formula	space group	system	functional	remark	result
AgPdO2	Pmmm	-	r2SCAN meta-GGA	-	K0 137 GPa
WHfSi2C4	No. 156	-	HSE06 hybrid DFT	without LO-TO splitting	ω_max(Γ) 779 cm^-1
In2Al3As4Sb	Cm	-	MACE-MPA-0 (machine-learned potential)	-	G_VRH 26.01 GPa; isotropic Young's modulus in the Voigt–Reuss–Hill (VRH) scheme 68.14 GPa; polycrystalline Poisson's ratio ν (Hill average) 0.310; empirically predicted hardness HV 3.927 GPa; polycrystalline longitudinal elastic wave velocity vl 4.558 km s⁻¹; isotropic aggregate VS 2.391 km s⁻¹
AgScS2	No. 164	-	r2SCAN meta-GGA	-	formation enthalpy -1.43 eV/atom
ordered GaP0.5Sb0.5	No. 156	-	r2SCAN meta-GGA	-	a 4.082 Å; length of lattice vector c 6.762 Å; density 4.972 g cm⁻³; average nearest-neighbour interatomic distance 2.443 Å; minimum first-shell distance around P 2.369 Å; longest P–X distance (X = first-shell neighbor) 2.463 Å
BeAuVO4	I-4	-	DFT-LDA	-	volume 12.2 Å³/atom
Ta3NbAsBi3	No. 8	-	r2SCAN meta-GGA	-	avg. NN distance at the Bi site (6 neighbors) 2.896 Å
Zr3BN	No. 155	-	DFT (PBEsol)	-	C33 273.3 GPa; C44 93.19 GPa; polycrystalline Poisson's ratio ν (Hill average) 0.286; polycrystalline longitudinal elastic wave velocity vl 6.565 km s⁻¹; isotropic aggregate VS 3.594 km s⁻¹; Debye temperature from elastic wave velocities 482.9 K
CdNi6Ti	No. 123	-	r2SCAN+rVV10	-	net spin moment 0.17 μB/atom
SnAu2Sb	No. 160	-	DFT-LDA	-	calculated Eg 0.00 eV
molybdenum diarsenide	No. 36	-	DFT (PBEsol)	-	formation enthalpy -0.27 eV/atom
VHfSe4	No. 10	-	HSE06+D3(BJ)	without LO-TO splitting	ω_max(Γ) 277 cm^-1
B2AsP	Cm	-	r2SCAN meta-GGA	-	formation enthalpy -0.27 eV/atom
TaNbPt3	Cmcm	-	r2SCAN meta-GGA	-	volume 16.0 Å³/atom
Al2LaPtGa	I4mm	-	DFT (PBEsol)	-	volume 19.7 Å³/atom
In3AlP2AsSb	No. 1	-	HSE06 hybrid DFT	-	avg. distance from Al to its 4 NNs 2.479 Å
Hg2C2P3N	P21	-	r2SCAN+rVV10	-	formation enthalpy 0.47 eV/atom
L10 NiFe	P4/mmm	+1.2% shear strain between [001] and [100]	HSE06 hybrid DFT	doubtful: it relaxed to a cell whose proportions differ from the given one's by over 8%; without LO-TO splitting	ω_max(Γ) 257 cm^-1
Zn2Mg2BeTe5	No. 160	-1.2% [1-100] uniaxial strain	DFT (PBEsol)	without LO-TO splitting	ω_max(Γ) 470 cm^-1
CaRbCsBrI3	No. 44	-	MS-B86bl	-	formation enthalpy -1.74 eV/atom
GaIn2P2As	No. 119	+3% equibiaxial strain in (001)	r2SCAN meta-GGA	without LO-TO splitting	ω_max(Γ) 316 cm^-1
Ca2In2S5	P-3m1	+0.8% biaxial strain in the (0001) plane	HSE06+D3	-	calculated Eg 1.64 eV
Ti3SiN2	P63/mmc	-	PET-MAD-S 1.6 (machine-learned potential)	-	lowest zone-center optical phonon frequency (negative if imaginary) 92.11 cm^-1
Ge2STe	Cm	+1% biaxial strain in the (001) plane, other dimensions held	r2SCAN0	-	calculated Eg 1.48 eV
Cu2Nb	No. 139	keeping the NbPt2 lattice	PET-OMat-S (machine-learned potential)	without LO-TO splitting	ω_max(Γ) 190 cm^-1
Al2BP2As	No. 156	-1.5% equibiaxial strain in (10-10)	HSE06 hybrid DFT	-	calculated minimum direct band gap 2.017 eV
HfScO	No. 129	-	DFT (PBEsol)	without LO-TO splitting	ω_max(Γ) 438 cm^-1
MgTiCu2	Fm-3m	-	revTPSS	-	formation enthalpy -0.05 eV/atom
Pt2HfMgSr	No. 119	-	r2SCAN+SOC	-	average DOS within approximately ±0.2 eV of the Fermi level 0.560 states/eV per atom
Ti4Zn	I4/mmm	-1.2% biaxial strain in the (100) plane	HSE06 hybrid DFT	-	lowest zone-center optical phonon frequency (negative if imaginary) 155.3 cm^-1
orthorhombic nickel germanide	No. 62	-	PET-OMAD-S (machine-learned potential)	without LO-TO splitting	ω_max(Γ) 277 cm^-1
lithium calcium borate	No. 2	-	DFT (PBEsol)	-	K0 79 GPa